First-principles data

| Formula | Symmetry | System | Functional | Remark | Substitution energy [eV] |
|---|---|---|---|---|---|
| W5Al2C3 | R-3m | Re substituting for W (site 3 of 3), 1 in 20 | rMS-RPBEl | doubtful: it includes the strain energy of another functional's geometry | 0.17 |
| ordered In0.8Ga0.2N | R3m | O_N center (site 5 of 5), 1 in 15 | r²SCAN | - | -2.30 |
| ordered In0.5Al0.5N | Pmm2 | Si_In center (site 1 of 2), 1 in 12 | GGA-PBEsol | - | -2.39 |
| TaMn2Ga | Fm-3m | Nb_Ta center, 1 in 8 | LDA | doubtful: it includes the strain energy of another functional's geometry | 0.36 |
| Co3NiAs3S5 | R3 | Cu substituting for Co, 1 in 6 | HSE | - | 0.49 |
| K3GeSe3 | C2/m | Pb_Ge center, 1 in 4 | r²SCAN | - | 0.77 |
| ScAuSnS2Se | Cmcm | Br_Se center, 1 in 6 | r2SCAN+D3(BJ)-ATM | doubtful | 0.03 |
| L12 TiPd3 | Pm-3m | Co substituting for Pd, 1 in 24 | SevenNet-l3i5 (machine-learned potential) | - | 0.75 |